NiPdAu4Sn8 (No. 12) by r²SCAN -> Pd–neighbour distance averaged over the 8 closest atoms 2.792 Å, Ni–neighbour distance averaged over the 8 closest atoms 2.693 Å